First-principles data

With r²SCAN on r²SCAN+rVV10 geometries, we obtain for one Ne atom in a-SiO2 (bottleneck of one cell, ring = 9 Si + 9 O, d(bottleneck center–nearest atom) = 2.22 Å in the unperturbed host, guest–host d_min = 2.41 Å for Ne···O) (remark: not checked against measurements; a learned potential made the glass) a permeation activation energy EP (maximum along the most favorable pathway through the glass, measured from the free gas) of 0.40 eV and a migration barrier from the lowest-energy site to the highest saddle point on the most favorable path through the glass of 0.44 eV.